DFT results

| Formula | Case | Method | Remark | Binding energy relative to interstitial F 6.3 Å into amorphous InGaZnO₄, bound positive, Fermi level at the amorphous InGaZnO₄ conduction band edge [eV] |
|---|---|---|---|---|
| O-site N with added F close to the a-Al₂O₃/a-InGaZnO₄ interface | at a depth of 6.5 Å in amorphous InGaZnO₄ from interface 1 | r²SCAN | one site in one model; includes a wider rearrangement of the stack; not checked against measurements | -0.39 |